First-principles data

Pnma Cr3C2(001) on P63/mmc Be(0001) by r2SCAN+rVV10 -> work of separation 4.19 J/m², shortest distance across 1.97 Å, contact potential -0.68 eV
CaHfO3/YScxLu1−xO3 (x = 0.75) heterojunction on a (001) YSc0.75Lu0.25O3 substrate by a dielectric-dependent hybrid+SOC (remark: this method failed a lab check: barrier for electrons) -> electron barrier from the first layer into the second 0.543 eV
Pb3Ta electrode on HfO2 by DFT (r2SCAN) (remark: a learned potential made the glass; this method failed a lab check: effective work function on HfO₂) -> effective work function 4.060 eV
largely disordered NiZr electrode on Al2O3, interfacial oxygen 2 nm⁻² by DFT (r2SCAN) (remark: a learned potential made the glass) -> work function of the parted electrode 3.542 eV, unrelaxed work of separation 3.365 J/m²
L21 Co2FeAl(110) deposited on cubic Laves phase PrPt2(110) by r2SCAN+rVV10 -> work of separation 3.46 J/m², shortest distance across 2.46 Å, contact potential 1.32 eV
Ni in place of Ti at the interface of C54-TiSi2(311) on Si(111), 1.3×10¹⁴ per cm² by DFT (r2SCAN) (remark: another sort of site lies lower; the contact is strongly strained; an idealized interface; this method failed its lab check) -> segregation energy (from the interior of C54-TiSi2) -1.56 eV
BaSi on Si(110) by DFT (r2SCAN) -> interface energy 0.77 J/m²
trigonal AgScSe2(10-14) deposited on orthorhombic Cd2GeAs4(001) by r2SCAN+rVV10 -> work of separation 0.70 J/m², shortest distance across 2.61 Å, interface dipole 0.29 eV